First-principles data

## phosphorus at the coincidence-lattice interface of ruthenium (0001) with the nitrogen-terminated (111) face of TiN, A = 1.01 nm² per solute, coincidence lattice of 16:13 surface meshes, azimuthal rotation 13.9°, TiN strained by 0.3% and 0.3%
r2SCAN results
remark: not checked against measurements; an idealized interface, with no sites tried inside the TiN
E_seg^FS, solute from a bulk substitutional site in Ru to the TiN fracture surface (negative = binding): -1.96 eV

## Cu at the Σ7 (0001) twist GB in hcp Ru, 1.33 nm² per solute atom
r2SCAN results
remark: not checked against measurements
E_seg^FS (substitutional site in bulk Ru → most stable site on either fracture surface, negative = bound): -0.87 eV

## Co at the Ru(0001)/N-terminated WC-type TaN(0001) coincidence interface, A = 1.01 nm² per solute, coincidence lattice of 16:13 surface meshes, azimuthal rotation 13.9°, TaN strained by 2.2% and 2.2%
r2SCAN results
remark: not checked against measurements; an idealized interface, with no sites tried inside the TaN; the fracture surfaces are metastable
E_seg^FS, solute from a bulk substitutional site in Ru to the TaN fracture surface (negative = binding): -0.64 eV